Computed values

rev-vdW-DF2 predicts that the elementary step SiHCl3* + * → SiCl3* + H* on CoSi2(111) with Si termination (remark: this method missed its lab check) has an activation barrier from the adsorbed reactant of 0.60 eV and an energy of the transition state relative to the gas-phase reactant of 0.21 eV.
rev-vdW-DF2 predicts that the reaction Rh(Me-amd)(CO)2* → Rh(CH3NC(CH2)NCH3)(CO)2* + H* on Si-terminated MnP-type RhSi(011) (axes b < a < c) (Me-amd: N,N'-dimethylacetamidinate) (remark: this method missed its lab check) has an activation barrier from the adsorbed reactant of 1.11 eV and an energy of the transition state relative to the gas-phase reactant of -2.51 eV.
r2SCAN+rVV10//rev-vdW-DF2 predicts that the reaction CH3C(CH2)CH2* → tmm* + H* on N-terminated ε-TaN(10-11) (tmm: trimethylenemethane) (remark: the same calculation in rev-vdW-DF2 missed its lab check) has an activation barrier from the adsorbed reactant of 0.66 eV.
r2SCAN+rVV10//rev-vdW-DF2 gives *CCHCHCHC → *CCHCHCC + *H over Mo(110) (remark: the same calculation in rev-vdW-DF2 missed its lab check) an activation barrier from the adsorbed reactant of 0.59 eV.
r2SCAN+rVV10//rev-vdW-DF2 predicts that CH2CHCH* → CHCHCH* + H* on Hf/N-terminated HfN(100) (remark: the same calculation in rev-vdW-DF2 missed its lab check; the program warned about an electronic state) has an activation barrier from the adsorbed reactant of 0.90 eV.
rev-vdW-DF2 gives the reaction WOBr3* → WOBr2* + Br* on W(110) (remark: this method missed its lab check; a bond is so stretched that an adsorbate may be little more than its pieces; the barrier may be too low, as DFT didn't follow the whole path; the path may not begin at the reactant's pose; DFT didn't follow the whole path) an activation barrier from the adsorbed reactant of 0.12 eV.
r2SCAN+rVV10//rev-vdW-DF2 predicts that the reaction Al(CH3CH(CH2)CH3)(CH3)* → Al(CH3CH(CH2)CH3)* + CH3* on Al-terminated γ-TiAl(110) (remark: the same calculation in rev-vdW-DF2 missed its lab check; the slab's lower magnetic state isn't used) has an activation barrier from the adsorbed reactant of 0.06 eV.
RPBE//rev-vdW-DF2 predicts that CH3CHCH2_ad → CH3CHCH_ad + H_ad on δ-Ni2Si (100) (Ni-terminated, axes b < a < c) has an activation barrier from the adsorbed reactant of 1.06 eV and an energy of the transition state relative to the gas-phase reactant of 0.44 eV.